Simulation summary

* gaseous V(NHMe)4: PBE0-D3(BJ) dipole moment of the molecule, μ 0.00 D, ε_HOMO -5.99 eV, computed HOMO/LUMO gap, ΔE_H-L 5.30 eV, zero-point vibrational energy (ZPVE) 566.0 kJ mol⁻¹, S° at T = 298 K 500 J/(mol K), harmonic frequency of the strongest IR band 2994 cm-1
* gaseous TeH(NiPr2): PBE0-D3(BJ) dipole moment of the molecule, μ 1.19 D, ε_HOMO -6.15 eV, computed HOMO/LUMO gap, ΔE_H-L 5.51 eV, zero-point vibrational energy (ZPVE) 527.7 kJ mol⁻¹, S° at T = 298 K 438 J/(mol K), harmonic frequency of the strongest IR band 2043 cm-1
* isolated neutral Ca–Pd diatomic system, sign convention: + for a positive Pd end, state: lowest found: scalar-relativistic r2SCAN electric dipole moment at an internuclear distance of 0.25 Å 0.97 D, electric dipole moment at an internuclear distance of 0.3 Å -0.01 D, electric dipole moment at an internuclear distance of 0.35 Å -1.56 D, electric dipole moment at an internuclear distance of 0.4 Å -3.69 D, electric dipole moment at an internuclear distance of 0.45 Å -4.65 D, electric dipole moment at an internuclear distance of 0.5 Å -3.39 D
* gaseous [BCl2(NEtMe)]2: PBE0-D3(BJ) dipole moment of the molecule, μ 1.35 D, ε_HOMO -8.08 eV, computed HOMO/LUMO gap, ΔE_H-L 7.79 eV, zero-point vibrational energy (ZPVE) 638.3 kJ mol⁻¹, S° at T = 298 K 524 J/(mol K), harmonic frequency of the strongest IR band 851 cm-1
* gaseous GaMe2(StBu): PBE0-D3(BJ) dipole moment of the molecule, μ 1.76 D, ε_HOMO -6.73 eV, computed HOMO/LUMO gap, ΔE_H-L 6.23 eV, zero-point vibrational energy (ZPVE) 513.3 kJ mol⁻¹, S° at T = 298 K 474 J/(mol K), harmonic frequency of the strongest IR band 3042 cm-1
* gaseous [Zn(NHMe)2]2: PBE0-D3(BJ) dipole moment of the molecule, μ 0.32 D, ε_HOMO -5.55 eV, computed HOMO/LUMO gap, ΔE_H-L 4.95 eV, zero-point vibrational energy (ZPVE) 569.2 kJ mol⁻¹, S° at T = 298 K 560 J/(mol K), harmonic frequency of the strongest IR band 2967 cm-1
* isolated neutral O–Re diatomic system, sign convention: + for a positive Re end, state: lowest found: scalar-relativistic r2SCAN electric dipole moment at an internuclear distance of 0.2 Å -1.37 D, electric dipole moment at an internuclear distance of 0.25 Å -1.99 D, electric dipole moment at an internuclear distance of 0.3 Å -2.14 D, electric dipole moment at an internuclear distance of 0.35 Å -0.25 D, electric dipole moment at an internuclear distance of 0.4 Å 0.65 D, electric dipole moment at an internuclear distance of 0.45 Å 0.90 D
* gaseous TiCl4(py), py: pyridine: PBE0-D3(BJ) dipole moment of the molecule, μ 7.12 D, ε_HOMO -8.35 eV, computed HOMO/LUMO gap, ΔE_H-L 5.14 eV, zero-point vibrational energy (ZPVE) 255.2 kJ mol⁻¹, S° at T = 298 K 477 J/(mol K), harmonic frequency of the strongest IR band 473 cm-1
* an isolated pair of neutral Fe and Bi atoms, lowest electronic state found, positive if the Bi end is positive: scalar-relativistic r2SCAN electric dipole moment at an internuclear distance of 0.8 Å 0.07 D, electric dipole moment at an internuclear distance of 0.9 Å 1.54 D, electric dipole moment at an internuclear distance of 1 Å -1.45 D, electric dipole moment at an internuclear distance of 1.1 Å -0.54 D, electric dipole moment at an internuclear distance of 1.2 Å -0.52 D, electric dipole moment at an internuclear distance of 1.3 Å -0.03 D
* gaseous SnCl3(OPh): PBE0-D3(BJ) dipole moment of the molecule, μ 1.18 D, ε_HOMO -7.09 eV, computed HOMO/LUMO gap, ΔE_H-L 4.18 eV, zero-point vibrational energy (ZPVE) 258.3 kJ mol⁻¹, S° at T = 298 K 485 J/(mol K), harmonic frequency of the strongest IR band 1259 cm-1
* isolated neutral N–Os diatomic system, sign convention: + for a positive Os end, state: lowest found: scalar-relativistic r2SCAN electric dipole moment at an internuclear distance of 0.2 Å -1.37 D, electric dipole moment at an internuclear distance of 0.25 Å -1.92 D, electric dipole moment at an internuclear distance of 0.3 Å -2.40 D, electric dipole moment at an internuclear distance of 0.35 Å -1.58 D, electric dipole moment at an internuclear distance of 0.4 Å -0.81 D, electric dipole moment at an internuclear distance of 0.45 Å -0.54 D
* gaseous GaMe(OSiMe3), name: methyl(trimethylsiloxo)gallium: ωB97M-V without VV10//ωB97X-D3(BJ) permanent dipole moment (PDM) 1.11 D